DFT results

monoclinic MnMoC [P21/c], double counting: fixed, bands: r2scan, kelvin: 600 by r2SCAN+DMFT at 600 K with a fixed double counting, paramagnetic → instantaneous local moment by DMFT 2.64 μB
orthorhombic Co4Cr2P3 [Pnma] by r2SCAN+DMFT at 600 K with a fixed double counting, paramagnetic → instantaneous local moment by DMFT 2.66 μB, lasting local moment by DMFT 1.88 μB
V2Cr4Ga3N3 [I4mm] by PBEsol+DMFT at 600 K, paramagnetic → instantaneous local moment by DMFT 3.92 μB, lasting local moment by DMFT 3.70 μB, paramagnet's gap by DMFT 0.0 eV